Calculated properties

We ran r2SCAN+rVV10 on an isolated slab with 6 metal-atom layers built from bulk antipolar Pbca Hf₀.₅Zr₀.₅O₂ in the (010) orientation (indexed on a 10.0 × 5.2 × 5.1 Å cell, Hf and Zr in alternate planes, with 2 H2O taken up on each face per 51 Å² cell) (remark: not checked against measurements; sensitive to the arrangement of H) and found that its mean bond length of O bound to 2 cations (at the face with the lower vacuum level) is 1.99 Å, its mean Bader charge of O bound to 2 cations (at the face with the lower vacuum level) is -1.28 e, its mean bond length of O bound to 3 cations (at the face with the lower vacuum level) is 2.11 Å, its mean Bader charge of O bound to 3 cations (at the face with the lower vacuum level) is -1.34 e, its mean bond length of OH bound to 2 cations (at the face with the lower vacuum level) is 2.18 Å and its mean Bader charge of OH bound to 2 cations (at the face with the lower vacuum level) is -0.68 e.